gas-phase protolysis Pt(MeCp)(CH3)2I + HI → Pt(MeCp)(CH3)I2 + CH4 / ωB97X-D3(BJ) / r(Pt–C) of the reacting bond in the first reactant 2.06 Å / Pt–C Mayer bond order in the first reactant (reacting bond) 0.94 / Hirshfeld charge of Pt in the first reactant 0.45 e / separation between the H and I atoms of the second reactant's reacting bond 1.61 Å / MBO of the reacting H–I bond in reactant 2 0.99
an intermediate of the gas-phase ligand exchange Pt(CH2CHCH2)2 + SiH3N(CH3)2 → Pt(CH2CHCH2)(N(CH3)2) + SiH3CH2CHCH2, singlet, with both the old and the new bonds / ωB97X-D3(BJ) / Pt–C separation for the bond that undergoes scission in the reaction 2.22 Å / Mayer bond order for the platinum–carbon bond that undergoes cleavage in the reaction 1.01 / Si–N separation for the bond that undergoes scission in the reaction 2.20 Å / Mayer bond order for the silicon–nitrogen bond that undergoes cleavage in the reaction 0.40 / r(Pt–N) for the bond made in the reaction 2.07 Å / Mayer bond order (MBO) of the Pt–N bond created during the reaction 0.51